formula & space group & system & theory & remark & surface energy [J/m²] \\
\hline
Y2Rh2Zn(100) & Immm & 10.2 Å thick film & HSE & doubtful: it includes the strain energy of another functional's geometry & 1.40 \\
RuCo4Si5 & P4/mmm & (101) surface, 11.1 Å film & r²SCAN & doubtful & 1.63 \\